{"formula": "La5RhSn4", "sg": "Cmcm, No. 63", "xc": "r2SCAN meta-GGA", "magnetization M [Bohr magnetons per atom]": 0.00}